Relaxed structures from a DFT study of these cases:
- methoxo(methyl)bis(methylcyclopentadienyl)hafnium adsorbed on amorphous Al2O3 with 7.2 F per nm²
- the reaction F* + Hf(MeCp)2Me(OMe) → OMe* + Hf(MeCp)2MeF (Hf(MeCp)2Me(OMe) = methoxo(methyl)bis(methylcyclopentadienyl)hafnium) on amorphous Al2O3 with 7.2 F per nm²
- the reaction F* + Hf(MeCp)2Me(OMe) → Me* + Hf(MeCp)2F(OMe) (Hf(MeCp)2Me(OMe) = methoxo(methyl)bis(methylcyclopentadienyl)hafnium) on amorphous Al2O3 with 7.2 F per nm²
- the reaction Hf(MeCp)2Me(OMe) → Hf(MeCp)2(OMe)* + Me* (Hf(MeCp)2Me(OMe) = methoxo(methyl)bis(methylcyclopentadienyl)hafnium) on amorphous Al2O3 with 7.2 F per nm²

They can include metastable forms and reference structures, such as a clean host or a free molecule. Learned potentials proposed many of the starting structures, and made any amorphous part.

A slab (Al72CF15H15O107), relaxed in r2SCAN+rVV10 with the first 104 atoms held:
210
Lattice="14.9465 0 0 -0.4733 14.8365 0 0 0 35" pbc="T T F"
H 10.179 3.767 6
H 2.469 11.185 6
H 1.038 0.044 6.198
H 8.275 7.462 6.198
H 3.041 3.541 6.731
H 10.277 10.959 6.731
O 0.355 0.411 6.761
O 10.582 3.503 6.828
O 7.592 7.829 6.761
O 2.872 10.921 6.828
H 12.92 3.476 7.071
H 5.21 10.894 7.071
O 3.419 3.941 7.52
O 10.655 11.36 7.52
H 5.532 0.909 7.611
H 12.769 8.327 7.611
O 12.959 4.206 7.703
H 6.51 6.627 7.696
O 5.249 11.624 7.703
H 13.746 14.045 7.696
O 0.908 3.279 7.923
O 9.609 5.759 7.856
O 8.144 10.697 7.923
O 1.899 13.177 7.856
O 2.869 1.349 8.008
O 5.553 1.782 8.013
O 10.106 8.767 8.008
O 12.79 9.2 8.013
O 9.796 0.95 8.106
Al 0.861 1.464 8.097
Al 9.611 2.621 8.104
O 7.967 3.343 8.13
Al 11.228 4.802 8.081
O 2.086 8.368 8.106
Al 8.097 8.882 8.097
Al 1.901 10.039 8.104
O 0.257 10.761 8.13
Al 3.518 12.22 8.081
O 6.422 5.827 8.281
O 13.659 13.245 8.281
Al 8.092 5.105 8.485
Al 0.382 12.523 8.485
Al 4.02 2.601 8.626
O 11.853 6.381 8.639
Al 11.257 10.019 8.626
O 4.143 13.8 8.639
O 14.058 1.818 8.656
O 6.348 9.236 8.656
Al 2.06 4.405 8.78
Al 10.14 7.227 8.85
Al 9.296 11.824 8.78
Al 2.43 14.646 8.85
Al 14.329 3.702 8.858
Al 6.62 11.12 8.858
O 3.364 5.818 9.201
O 10.6 13.236 9.201
Al 6.812 2.434 9.336
O 10.482 3.667 9.326
Al 14.048 9.853 9.336
O 2.772 11.086 9.326
Al 10.332 0.011 9.432
O 1.192 0.202 9.424
Al 2.622 7.429 9.432
O 8.428 7.62 9.424
O 5.396 3.583 9.509
O 0.506 5.039 9.528
Al 5.085 5.312 9.5
O 12.633 11.001 9.509
O 7.743 12.458 9.528
Al 12.322 12.73 9.5
O 2.82 3.28 9.972
O 10.057 10.698 9.972
Al 12.64 7.015 10.114
Al 4.93 14.433 10.114
O 6.635 0.832 10.174
Al 13.199 1.684 10.16
O 8.344 5.219 10.245
O 13.872 8.251 10.174
Al 5.489 9.102 10.16
O 0.634 12.638 10.245
O 11.574 0.961 10.329
O 3.864 8.38 10.329
O 13.266 3.426 10.36
O 5.556 10.844 10.36
O 3.74 0.205 10.503
O 10.977 7.623 10.503
O 8.234 2.634 10.619
O 0.524 10.052 10.619
Al 7.493 6.852 10.739
O 1.411 7.275 10.674
Al -0.216 14.27 10.739
O 8.648 14.694 10.674
Al 9.451 3.925 10.782
Al 1.741 11.344 10.782
O 5.783 6.028 10.955
O 13.02 13.446 10.955
O 13.334 5.786 11.122
O 5.624 13.205 11.122
Al 0.322 5.853 11.183
Al 7.559 13.271 11.183
O 14.385 0.993 11.252
O 6.675 8.411 11.252
Al 7.978 1.094 11.604
Al 0.268 8.512 11.604
Al 2.637 3.572 11.684
Al 12.525 4.328 11.691
Al 9.873 10.989 11.684
Al 4.816 11.747 11.691
O 10.742 4.412 11.883
O 3.037 11.827 11.878
Al 2.876 0.316 12.044
Al 11.036 0.944 12.044
Al 10.111 7.733 12.043
Al 3.323 8.367 12.045
O 1.095 4.448 12.211
O 8.531 6.925 12.224
O 8.331 11.866 12.21
O 0.82 14.351 12.221
O 9.539 1.717 12.527
O 2.733 2.008 12.473
O 1.823 9.136 12.532
O 9.969 9.424 12.473
O 12.347 2.015 12.661
O 3.962 4.278 12.663
Al 5.17 5.694 12.69
O -0.031 7.123 12.652
O 4.637 9.435 12.659
O 11.199 11.693 12.665
Al 12.408 13.112 12.69
O 7.209 14.541 12.652
Al 13.985 1.249 12.905
Al 6.272 8.668 12.905
O 3.699 6.909 12.984
O 10.937 14.324 12.985
O 11.176 6.809 13.102
O 3.467 14.226 13.1
O 5.364 1.931 13.307
O 6.644 4.771 13.334
O 12.601 9.35 13.311
O 13.875 12.188 13.336
O 12.679 4.553 13.508
O 4.972 11.971 13.508
O 6.187 7.087 13.584
O 13.425 14.503 13.583
Al 10.84 5.01 13.693
Al 7.777 6.251 13.747
Al 3.129 12.427 13.692
Al 0.072 13.665 13.742
F 1.362 12.393 13.842
O 14.384 2.582 13.947
F 9.075 4.988 13.895
O 6.677 9.998 13.948
Al 10.949 10.239 13.948
Al 3.71 2.821 13.951
Al 6.371 3.192 14.05
Al 0.688 3.862 13.966
Al 7.921 11.283 13.965
Al 13.608 10.612 14.053
Al 4.851 0.454 14.212
Al 12.088 7.873 14.215
Al 9.403 2.156 14.267
Al 1.69 9.583 14.274
Al 12.503 2.836 14.374
Al 0.209 7.042 14.39
Al 4.793 10.255 14.374
Al 7.442 14.461 14.391
O 10.749 3.237 14.477
O 3.042 10.654 14.47
O 7.756 2.364 14.556
O 0.044 9.79 14.575
O 2.074 3.134 14.696
Al 3.438 7.186 14.729
O 9.311 10.555 14.692
Al 10.678 14.602 14.73
O 0.046 5.289 14.781
O 7.281 12.708 14.783
O 9.5 0.391 14.863
O 1.787 7.814 14.865
O 8.676 7.183 15.026
O 13.484 7.169 15.027
O 0.967 14.585 15.023
O 5.771 14.585 15.027
O 3.662 1.359 15.081
F 4.995 3.629 15.065
Al 13.149 5.399 15.12
O 10.898 8.778 15.085
F 12.231 11.045 15.071
Al 5.433 12.816 15.123
F 12.15 1.173 15.168
F 4.44 8.591 15.167
O 11.32 5.755 15.366
O 3.604 13.165 15.368
F 3.825 5.885 15.635
F 11.081 13.311 15.644
Al 1.978 1.439 15.674
Al 9.211 8.877 15.671
F 13.023 3.78 15.863
F 5.316 11.195 15.863
Al 9.788 6.258 16.138
Al 2.068 13.646 16.154
F 0.745 1.968 16.66
F 8.003 9.408 16.683
F 9.02 4.954 16.796
O 1.296 12.286 16.804
H 14.217 12.825 16.798
F 2.691 0.24 17.114
F 9.937 7.651 17.128
H 14.587 11.135 17.197
C -0.013 12.166 17.314
H -0.05 12.416 18.378

A slab (Al72F16H12O106), relaxed in r2SCAN+rVV10 with the first 104 atoms held:
206
Lattice="14.9465 0 0 -0.4733 14.8365 0 0 0 35" pbc="T T F"
H 10.179 3.767 6
H 2.469 11.185 6
H 1.038 0.044 6.198
H 8.275 7.462 6.198
H 3.041 3.541 6.731
H 10.277 10.959 6.731
O 0.355 0.411 6.761
O 10.582 3.503 6.828
O 7.592 7.829 6.761
O 2.872 10.921 6.828
H 12.92 3.476 7.071
H 5.21 10.894 7.071
O 3.419 3.941 7.52
O 10.655 11.36 7.52
H 5.532 0.909 7.611
H 12.769 8.327 7.611
O 12.959 4.206 7.703
H 6.51 6.627 7.696
O 5.249 11.624 7.703
H 13.746 14.045 7.696
O 0.908 3.279 7.923
O 9.609 5.759 7.856
O 8.144 10.697 7.923
O 1.899 13.177 7.856
O 2.869 1.349 8.008
O 5.553 1.782 8.013
O 10.106 8.767 8.008
O 12.79 9.2 8.013
O 9.796 0.95 8.106
Al 0.861 1.464 8.097
Al 9.611 2.621 8.104
O 7.967 3.343 8.13
Al 11.228 4.802 8.081
O 2.086 8.368 8.106
Al 8.097 8.882 8.097
Al 1.901 10.039 8.104
O 0.257 10.761 8.13
Al 3.518 12.22 8.081
O 6.422 5.827 8.281
O 13.659 13.245 8.281
Al 8.092 5.105 8.485
Al 0.382 12.523 8.485
Al 4.02 2.601 8.626
O 11.853 6.381 8.639
Al 11.257 10.019 8.626
O 4.143 13.8 8.639
O 14.058 1.818 8.656
O 6.348 9.236 8.656
Al 2.06 4.405 8.78
Al 10.14 7.227 8.85
Al 9.296 11.824 8.78
Al 2.43 14.646 8.85
Al 14.329 3.702 8.858
Al 6.62 11.12 8.858
O 3.364 5.818 9.201
O 10.6 13.236 9.201
Al 6.812 2.434 9.336
O 10.482 3.667 9.326
Al 14.048 9.853 9.336
O 2.772 11.086 9.326
Al 10.332 0.011 9.432
O 1.192 0.202 9.424
Al 2.622 7.429 9.432
O 8.428 7.62 9.424
O 5.396 3.583 9.509
O 0.506 5.039 9.528
Al 5.085 5.312 9.5
O 12.633 11.001 9.509
O 7.743 12.458 9.528
Al 12.322 12.73 9.5
O 2.82 3.28 9.972
O 10.057 10.698 9.972
Al 12.64 7.015 10.114
Al 4.93 14.433 10.114
O 6.635 0.832 10.174
Al 13.199 1.684 10.16
O 8.344 5.219 10.245
O 13.872 8.251 10.174
Al 5.489 9.102 10.16
O 0.634 12.638 10.245
O 11.574 0.961 10.329
O 3.864 8.38 10.329
O 13.266 3.426 10.36
O 5.556 10.844 10.36
O 3.74 0.205 10.503
O 10.977 7.623 10.503
O 8.234 2.634 10.619
O 0.524 10.052 10.619
Al 7.493 6.852 10.739
O 1.411 7.275 10.674
Al -0.216 14.27 10.739
O 8.648 14.694 10.674
Al 9.451 3.925 10.782
Al 1.741 11.344 10.782
O 5.783 6.028 10.955
O 13.02 13.446 10.955
O 13.334 5.786 11.122
O 5.624 13.205 11.122
Al 0.322 5.853 11.183
Al 7.559 13.271 11.183
O 14.385 0.993 11.252
O 6.675 8.411 11.252
Al 7.978 1.094 11.604
Al 0.268 8.512 11.604
Al 2.637 3.572 11.684
Al 12.524 4.328 11.691
Al 9.874 10.99 11.684
Al 4.815 11.747 11.691
O 10.742 4.412 11.883
O 3.032 11.831 11.883
Al 2.875 0.316 12.043
Al 11.037 0.946 12.044
Al 10.111 7.734 12.043
Al 3.327 8.364 12.044
O 1.094 4.448 12.21
O 8.531 6.926 12.224
O 8.331 11.866 12.209
O 0.821 14.344 12.224
O 9.539 1.718 12.526
O 2.731 2.007 12.473
O 1.829 9.136 12.526
O 9.968 9.426 12.473
O 12.347 2.018 12.66
O 3.963 4.278 12.663
Al 5.172 5.694 12.69
O -0.03 7.123 12.652
O 4.637 9.437 12.66
O 11.2 11.695 12.662
Al 12.408 13.112 12.689
O 7.207 14.541 12.651
Al 13.983 1.252 12.905
Al 6.274 8.67 12.905
O 3.702 6.908 12.984
O 10.939 14.326 12.984
O 11.176 6.81 13.102
O 3.466 14.228 13.102
O 5.362 1.932 13.309
O 6.644 4.772 13.335
O 12.599 9.351 13.309
O 13.88 12.19 13.335
O 12.68 4.554 13.509
O 4.97 11.972 13.508
O 6.188 7.088 13.584
O 13.425 14.506 13.584
Al 10.84 5.011 13.693
Al 7.778 6.252 13.747
Al 3.13 12.43 13.693
Al 0.068 13.67 13.747
O 14.386 2.583 13.947
Al 3.712 2.822 13.949
F 9.075 4.987 13.893
O 6.676 10.001 13.947
Al 10.949 10.24 13.95
F 1.365 12.406 13.892
Al 0.687 3.867 13.964
Al 7.923 11.284 13.964
Al 6.372 3.194 14.051
Al 13.608 10.612 14.051
Al 4.851 0.457 14.214
Al 12.088 7.875 14.213
Al 9.404 2.158 14.267
Al 1.694 9.576 14.267
Al 12.503 2.838 14.375
Al 0.207 7.047 14.391
Al 4.793 10.257 14.375
Al 7.444 14.464 14.391
O 10.749 3.238 14.476
O 3.039 10.656 14.476
O 7.756 2.364 14.554
O 0.046 9.781 14.553
O 2.075 3.138 14.692
Al 3.441 7.184 14.729
O 9.312 10.557 14.692
Al 10.678 14.603 14.729
O 0.046 5.292 14.781
O 7.282 12.71 14.781
O 9.5 0.394 14.862
O 1.79 7.812 14.862
O 8.676 7.182 15.026
O 13.482 7.171 15.026
O 0.966 14.601 15.025
O 5.773 14.589 15.026
O 3.661 1.36 15.085
F 4.995 3.629 15.065
Al 13.148 5.401 15.121
O 10.897 8.778 15.084
F 12.232 11.047 15.066
Al 5.438 12.819 15.121
F 12.15 1.174 15.167
F 4.44 8.592 15.167
O 11.319 5.755 15.367
O 3.61 13.173 15.367
F 3.831 5.883 15.635
F 11.067 13.302 15.635
Al 1.975 1.459 15.672
Al 9.212 8.876 15.673
F 13.024 3.781 15.863
F 5.314 11.2 15.863
Al 9.788 6.259 16.139
Al 2.078 13.677 16.138
F 0.758 1.988 16.674
F 7.994 9.407 16.673
F 9.019 4.953 16.795
F 1.307 12.372 16.791
F 2.696 0.236 17.127
F 9.933 7.655 17.127

A slab (Al72CF15H15O106), relaxed in r2SCAN+rVV10 with the first 104 atoms held:
209
Lattice="14.9465 0 0 -0.4733 14.8365 0 0 0 35" pbc="T T F"
H 10.179 3.767 6
H 2.469 11.185 6
H 1.038 0.044 6.198
H 8.275 7.462 6.198
H 3.041 3.541 6.731
H 10.277 10.959 6.731
O 0.355 0.411 6.761
O 10.582 3.503 6.828
O 7.592 7.829 6.761
O 2.872 10.921 6.828
H 12.92 3.476 7.071
H 5.21 10.894 7.071
O 3.419 3.941 7.52
O 10.655 11.36 7.52
H 5.532 0.909 7.611
H 12.769 8.327 7.611
O 12.959 4.206 7.703
H 6.51 6.627 7.696
O 5.249 11.624 7.703
H 13.746 14.045 7.696
O 0.908 3.279 7.923
O 9.609 5.759 7.856
O 8.144 10.697 7.923
O 1.899 13.177 7.856
O 2.869 1.349 8.008
O 5.553 1.782 8.013
O 10.106 8.767 8.008
O 12.79 9.2 8.013
O 9.796 0.95 8.106
Al 0.861 1.464 8.097
Al 9.611 2.621 8.104
O 7.967 3.343 8.13
Al 11.228 4.802 8.081
O 2.086 8.368 8.106
Al 8.097 8.882 8.097
Al 1.901 10.039 8.104
O 0.257 10.761 8.13
Al 3.518 12.22 8.081
O 6.422 5.827 8.281
O 13.659 13.245 8.281
Al 8.092 5.105 8.485
Al 0.382 12.523 8.485
Al 4.02 2.601 8.626
O 11.853 6.381 8.639
Al 11.257 10.019 8.626
O 4.143 13.8 8.639
O 14.058 1.818 8.656
O 6.348 9.236 8.656
Al 2.06 4.405 8.78
Al 10.14 7.227 8.85
Al 9.296 11.824 8.78
Al 2.43 14.646 8.85
Al 14.329 3.702 8.858
Al 6.62 11.12 8.858
O 3.364 5.818 9.201
O 10.6 13.236 9.201
Al 6.812 2.434 9.336
O 10.482 3.667 9.326
Al 14.048 9.853 9.336
O 2.772 11.086 9.326
Al 10.332 0.011 9.432
O 1.192 0.202 9.424
Al 2.622 7.429 9.432
O 8.428 7.62 9.424
O 5.396 3.583 9.509
O 0.506 5.039 9.528
Al 5.085 5.312 9.5
O 12.633 11.001 9.509
O 7.743 12.458 9.528
Al 12.322 12.73 9.5
O 2.82 3.28 9.972
O 10.057 10.698 9.972
Al 12.64 7.015 10.114
Al 4.93 14.433 10.114
O 6.635 0.832 10.174
Al 13.199 1.684 10.16
O 8.344 5.219 10.245
O 13.872 8.251 10.174
Al 5.489 9.102 10.16
O 0.634 12.638 10.245
O 11.574 0.961 10.329
O 3.864 8.38 10.329
O 13.266 3.426 10.36
O 5.556 10.844 10.36
O 3.74 0.205 10.503
O 10.977 7.623 10.503
O 8.234 2.634 10.619
O 0.524 10.052 10.619
Al 7.493 6.852 10.739
O 1.411 7.275 10.674
Al -0.216 14.27 10.739
O 8.648 14.694 10.674
Al 9.451 3.925 10.782
Al 1.741 11.344 10.782
O 5.783 6.028 10.955
O 13.02 13.446 10.955
O 13.334 5.786 11.122
O 5.624 13.205 11.122
Al 0.322 5.853 11.183
Al 7.559 13.271 11.183
O 14.385 0.993 11.252
O 6.675 8.411 11.252
Al 7.978 1.094 11.604
Al 0.268 8.512 11.604
Al 2.573 3.524 11.68
Al 12.546 4.342 11.705
Al 9.875 10.993 11.671
Al 4.822 11.755 11.676
O 10.823 4.512 11.815
O 3.046 11.774 11.887
Al 2.863 0.278 12.036
Al 11.031 0.926 12.036
Al 10.119 7.746 12.041
Al 3.358 8.334 12.056
O 1.047 4.419 12.21
O 8.56 6.906 12.199
O 8.338 11.854 12.207
O 0.813 14.31 12.224
O 9.54 1.673 12.517
O 2.639 1.958 12.474
O 1.856 9.114 12.528
O 9.959 9.445 12.517
F 8.652 4.246 12.591
O 11.213 11.694 12.631
O 7.198 14.531 12.646
O 12.311 2.022 12.666
O 3.855 4.221 12.689
Al 5.094 5.612 12.682
O -0.008 7.117 12.652
O 4.703 9.326 12.715
Al 12.414 13.122 12.683
Al 13.948 1.253 12.909
O 3.724 6.87 13.007
Al 6.366 8.534 12.951
O 10.938 14.314 12.992
O 3.423 14.146 13.087
O 11.168 6.89 13.153
O 5.224 1.792 13.327
O 6.403 4.548 13.308
O 12.622 9.359 13.319
O 13.895 12.185 13.296
Al 7.79 5.709 13.372
O 12.651 4.587 13.533
O 6.338 6.898 13.537
O 5 11.917 13.496
O 13.419 14.501 13.583
Al 10.714 5.098 13.681
Al 3.131 12.366 13.689
Al 0.06 13.642 13.736
Al 11.019 10.264 13.889
Al 7.949 11.28 13.94
F 1.371 12.36 13.89
O 14.334 2.584 13.952
Al 3.614 2.721 13.959
Al 0.651 3.834 13.964
O 6.757 9.922 13.981
Al 13.651 10.621 14.042
Al 6.242 3.01 14.072
Al 9.345 2.196 14.201
Al 4.751 0.328 14.275
Al 12.128 7.877 14.284
Al 1.723 9.552 14.265
Al 4.84 10.197 14.349
Al 12.431 2.895 14.353
Al 0.254 7.015 14.383
Al 7.422 14.504 14.389
O 7.677 2.231 14.532
O 10.649 3.335 14.454
O 3.085 10.61 14.484
O 9.085 5.617 14.552
O 0.086 9.807 14.561
O 1.997 3.054 14.724
Al 10.651 14.629 14.731
O 0.066 5.273 14.79
Al 3.469 7.151 14.752
O 9.392 10.694 14.752
O 7.295 12.703 14.762
O 9.482 0.419 14.857
O 1.826 7.795 14.87
O 13.564 7.199 15.033
F 12.27 11.129 15.025
O 5.75 14.549 15.038
O 3.559 1.255 15.113
F 4.9 3.471 15.119
Al 13.171 5.418 15.127
Al 5.464 12.778 15.099
O 0.914 14.52 15.065
F 12.079 1.235 15.155
F 4.513 8.531 15.192
O 11.043 8.894 15.195
O 3.622 13.154 15.347
O 11.442 5.901 15.44
Al 1.887 1.386 15.703
F 3.85 5.85 15.661
F 11.044 13.359 15.684
F 12.981 3.789 15.86
F 5.357 11.158 15.852
Al 9.804 6.165 16.041
Al 9.669 9.491 16.089
Al 2.066 13.606 16.143
F 9.011 7.782 16.178
F 0.701 1.893 16.746
F 1.368 12.248 16.773
F 2.656 0.121 17.181
F 9.454 5.49 17.496
C 9.465 10.21 17.86
H 10.005 11.155 17.953
H 8.415 10.414 18.089
H 9.829 9.532 18.635

A molecule (C13FH17HfO), relaxed in r2SCAN+rVV10:
33
C13FH17HfO
F 1.289 -0.195 -2.069
Hf 0.17 -0.041 -0.492
C 0.269 1.431 1.551
C -0.017 2.322 0.49
C -1.264 3.118 0.312
C 1.097 2.307 -0.38
C 2.091 1.459 0.171
C 1.585 0.92 1.366
H -0.388 1.214 2.381
H -1.129 4.131 0.7
H -2.102 2.666 0.843
H -1.532 3.192 -0.742
H 1.167 2.836 -1.319
H 3.042 1.225 -0.282
H 2.099 0.236 2.023
C 0.318 -2.541 -0.849
C 1.034 -2.26 0.343
C 2.497 -2.476 0.558
C 0.084 -1.808 1.296
C -1.192 -1.785 0.688
C -1.042 -2.252 -0.641
H 0.764 -2.855 -1.781
H 2.857 -1.942 1.437
H 3.079 -2.145 -0.304
H 2.712 -3.537 0.71
H 0.305 -1.523 2.314
H -2.113 -1.466 1.153
H -1.825 -2.331 -1.38
C -2.812 0.412 -1.628
O -1.477 0.599 -1.289
H -3.246 -0.454 -1.111
H -2.915 0.249 -2.707
H -3.405 1.294 -1.362

A slab (Al72CF15H15O106), relaxed in r2SCAN+rVV10 with the first 104 atoms held:
209
Lattice="14.9465 0 0 -0.4733 14.8365 0 0 0 35" pbc="T T F"
H 10.179 3.767 6
H 2.469 11.185 6
H 1.038 0.044 6.198
H 8.275 7.462 6.198
H 3.041 3.541 6.731
H 10.277 10.959 6.731
O 0.355 0.411 6.761
O 10.582 3.503 6.828
O 7.592 7.829 6.761
O 2.872 10.921 6.828
H 12.92 3.476 7.071
H 5.21 10.894 7.071
O 3.419 3.941 7.52
O 10.655 11.36 7.52
H 5.532 0.909 7.611
H 12.769 8.327 7.611
O 12.959 4.206 7.703
H 6.51 6.627 7.696
O 5.249 11.624 7.703
H 13.746 14.045 7.696
O 0.908 3.279 7.923
O 9.609 5.759 7.856
O 8.144 10.697 7.923
O 1.899 13.177 7.856
O 2.869 1.349 8.008
O 5.553 1.782 8.013
O 10.106 8.767 8.008
O 12.79 9.2 8.013
O 9.796 0.95 8.106
Al 0.861 1.464 8.097
Al 9.611 2.621 8.104
O 7.967 3.343 8.13
Al 11.228 4.802 8.081
O 2.086 8.368 8.106
Al 8.097 8.882 8.097
Al 1.901 10.039 8.104
O 0.257 10.761 8.13
Al 3.518 12.22 8.081
O 6.422 5.827 8.281
O 13.659 13.245 8.281
Al 8.092 5.105 8.485
Al 0.382 12.523 8.485
Al 4.02 2.601 8.626
O 11.853 6.381 8.639
Al 11.257 10.019 8.626
O 4.143 13.8 8.639
O 14.058 1.818 8.656
O 6.348 9.236 8.656
Al 2.06 4.405 8.78
Al 10.14 7.227 8.85
Al 9.296 11.824 8.78
Al 2.43 14.646 8.85
Al 14.329 3.702 8.858
Al 6.62 11.12 8.858
O 3.364 5.818 9.201
O 10.6 13.236 9.201
Al 6.812 2.434 9.336
O 10.482 3.667 9.326
Al 14.048 9.853 9.336
O 2.772 11.086 9.326
Al 10.332 0.011 9.432
O 1.192 0.202 9.424
Al 2.622 7.429 9.432
O 8.428 7.62 9.424
O 5.396 3.583 9.509
O 0.506 5.039 9.528
Al 5.085 5.312 9.5
O 12.633 11.001 9.509
O 7.743 12.458 9.528
Al 12.322 12.73 9.5
O 2.82 3.28 9.972
O 10.057 10.698 9.972
Al 12.64 7.015 10.114
Al 4.93 14.433 10.114
O 6.635 0.832 10.174
Al 13.199 1.684 10.16
O 8.344 5.219 10.245
O 13.872 8.251 10.174
Al 5.489 9.102 10.16
O 0.634 12.638 10.245
O 11.574 0.961 10.329
O 3.864 8.38 10.329
O 13.266 3.426 10.36
O 5.556 10.844 10.36
O 3.74 0.205 10.503
O 10.977 7.623 10.503
O 8.234 2.634 10.619
O 0.524 10.052 10.619
Al 7.493 6.852 10.739
O 1.411 7.275 10.674
Al -0.216 14.27 10.739
O 8.648 14.694 10.674
Al 9.451 3.925 10.782
Al 1.741 11.344 10.782
O 5.783 6.028 10.955
O 13.02 13.446 10.955
O 13.334 5.786 11.122
O 5.624 13.205 11.122
Al 0.322 5.853 11.183
Al 7.559 13.271 11.183
O 14.385 0.993 11.252
O 6.675 8.411 11.252
Al 7.978 1.094 11.604
Al 0.268 8.512 11.604
Al 2.573 3.524 11.68
Al 12.546 4.342 11.705
Al 9.875 10.992 11.671
Al 4.822 11.755 11.676
O 10.822 4.513 11.816
O 3.046 11.774 11.887
Al 2.864 0.278 12.036
Al 11.03 0.926 12.036
Al 10.119 7.746 12.042
Al 3.357 8.334 12.056
O 1.048 4.419 12.21
O 8.561 6.906 12.199
O 8.339 11.853 12.207
O 0.813 14.311 12.224
O 9.54 1.673 12.517
O 2.64 1.958 12.473
O 1.855 9.113 12.529
O 9.962 9.445 12.517
F 8.65 4.246 12.59
O 11.213 11.696 12.631
O 7.199 14.53 12.646
O 12.311 2.021 12.667
O 3.856 4.221 12.689
Al 5.095 5.612 12.682
O -0.008 7.117 12.653
O 4.703 9.325 12.715
Al 12.415 13.123 12.683
Al 13.948 1.253 12.908
O 3.723 6.87 13.007
Al 6.365 8.533 12.951
O 10.939 14.314 12.992
O 3.424 14.146 13.087
O 11.171 6.892 13.155
O 5.227 1.793 13.327
O 6.403 4.548 13.308
O 12.631 9.364 13.312
O 13.898 12.187 13.293
Al 7.791 5.708 13.371
O 12.652 4.586 13.533
O 6.338 6.898 13.537
O 5 11.917 13.496
O 13.419 14.501 13.584
Al 10.717 5.098 13.686
Al 3.132 12.366 13.689
Al 0.062 13.644 13.736
Al 11.022 10.267 13.887
Al 7.95 11.277 13.942
F 1.372 12.362 13.891
O 14.335 2.583 13.952
Al 3.615 2.722 13.959
Al 0.652 3.832 13.963
O 6.757 9.922 13.981
Al 13.656 10.625 14.04
Al 6.244 3.01 14.073
Al 9.345 2.196 14.201
Al 4.753 0.329 14.275
Al 12.137 7.885 14.274
Al 1.722 9.552 14.267
Al 4.839 10.197 14.349
Al 12.432 2.893 14.354
Al 0.255 7.012 14.383
Al 7.423 14.5 14.389
O 7.679 2.234 14.536
O 10.65 3.333 14.454
O 3.085 10.611 14.483
O 9.085 5.617 14.552
O 0.088 9.812 14.566
O 1.998 3.054 14.724
Al 10.651 14.628 14.731
O 0.066 5.271 14.791
Al 3.467 7.15 14.752
O 9.394 10.691 14.753
O 7.296 12.701 14.763
O 9.482 0.418 14.857
O 1.824 7.794 14.869
O 13.563 7.197 15.031
F 12.273 11.132 15.021
O 5.751 14.548 15.037
O 3.561 1.255 15.113
F 4.9 3.472 15.119
Al 13.171 5.416 15.127
Al 5.464 12.777 15.1
O 0.914 14.522 15.066
F 12.08 1.233 15.155
F 4.508 8.531 15.192
O 11.054 8.897 15.189
O 3.622 13.154 15.347
O 11.441 5.888 15.443
Al 1.888 1.388 15.702
F 3.848 5.848 15.661
F 11.042 13.357 15.683
F 12.985 3.785 15.86
F 5.356 11.157 15.852
Al 9.806 6.156 16.044
Al 9.682 9.49 16.09
Al 2.067 13.608 16.143
F 9.031 7.779 16.184
F 0.703 1.895 16.746
F 1.368 12.251 16.776
F 2.658 0.123 17.181
F 9.448 5.477 17.495
C 9.487 10.208 17.861
H 10.028 11.152 17.953
H 8.438 10.415 18.096
H 9.853 9.529 18.635
